Crystal, Case, Method, Remark, Result
chlorine segregated at the Cu(111)∥Al-terminated wz-AlN(0001) coincidence interface, "one solute per 0.72 nm² of interface, lattice-matched at 13:9 surface cells with a 13.9° twist, mismatch strain of -2.2% and -2.2% taken up by AlN", r2SCAN, "this method missed its lab check; an idealized interface, with no sites tried inside the AlN; the conductor would break within itself first", "Rice-Wang ΔW_sep per solute, solute retained on the cleaved Cu surface (< 0 embrittling) -1.93 eV; Δ(2γ_int), solute on the Cu fracture surface -0.43 J m-2"
interstitial H at the coincidence interface of Si-terminated CoSi2(111) with bcc Ta(110), "A = 1.22 nm² per solute, coincidence lattice of 5:8 surface meshes, azimuthal rotation 24.7°, Ta strained by 0.5% and -1.5%", RPBE, "the same calculation in r2SCAN missed its lab check; an idealized interface, with no sites tried inside the Ta; the conductor would break within itself first", "Rice-Wang change in cleavage work per impurity atom (negative when embrittling), impurity left on the CoSi₂ side of the cleaved interface -0.13 eV"
solute H atom at the coincidence boundary between the (0001) faces of Ru and Ti, "A = 1.01 nm² per solute, coincidence lattice of 16:13 surface meshes, azimuthal rotation 13.9°, Ti strained by 2.2% and 2.2%", PBEsol, "the same calculation in r2SCAN missed its lab check; an idealized interface, with no sites tried inside the Ti; the conductor would break within itself first", "Rice-Wang ΔW_sep per solute, solute retained on the cleaved Ru surface (< 0 embrittling) 0.04 eV"
N at the coincidence interface of Ru(0001) with two sheets of graphene, "one solute per 0.82 nm² of interface, 13:16 surface-cell match, rotation angle 13.9°, graphene under -1% and -1% in-plane strain", RPBE+D4, "the same calculation in r2SCAN missed its lab check; an idealized interface, with no sites tried inside the graphene", "segregation-induced change in the ideal work of separation per solute atom left on the graphene side (Rice-Wang, negative = embrittling) 4.70 eV"
Cu substituting for Al at the coincidence interface of Al₃Sc(111) with N-terminated TiN(111), "one solute per 0.87 nm² of interface, lattice-matched at 1:4 surface cells with a 0° twist, mismatch strain of -3.4% and -3.4% taken up by TiN", RPBE, "the same calculation in r2SCAN missed its lab check; an idealized interface, with no sites tried inside the TiN; the conductor would break within itself first", "Rice-Wang change in cleavage work per impurity atom (negative when embrittling), impurity left on the Al₃Sc side of the cleaved interface 0.39 eV"
hcp-Ru STGB (11-21)[1-100] with P solute, 1 solute atom per 0.84 nm², RPBE, only its sign in r2SCAN was checked against measurements, "Rice-Wang change in work of separation per solute atom, solute at its most stable site on either fracture surface (negative if embrittling) -2.06 eV"
Ni at the coincidence interface of Cu(111) with bcc Ta(110), "A = 0.78 nm² per solute, coincidence lattice of 14:10 surface meshes, azimuthal rotation 10.2°, Ta strained by 3.1% and -2.7%", r2SCAN, "this method missed its lab check; an idealized interface, with no sites tried inside the Ta; the conductor would break within itself first", "Rice-Wang ΔW_sep per solute, solute retained on the cleaved Ta surface (< 0 embrittling) 0.05 eV; Δ(2γ_int), solute on the Ta fracture surface 0.01 J m-2"
Mn at the Rh(111)/β-Si₃N₄(0001) coincidence interface, "one solute per 1.56 nm² of interface, lattice-matched at 25:3 surface cells with a 30° twist, mismatch strain of 2% and 2% taken up by Si₃N₄", PBEsol, "the same calculation in r2SCAN missed its lab check; an idealized interface, with no sites tried inside the Si3N4", "Rice-Wang ΔW_sep per solute, solute retained on the cleaved Rh surface (< 0 embrittling) 0.18 eV"